First-principles data

Calculations on PbCd$_5$Te$_2$S$_4$ [P1, triclinic] with PBEsol+D3(BJ) yield an energy of mixing from PbCd5S6 and PbCd5Te6 in the R3 structure of -7.374 meV/atom.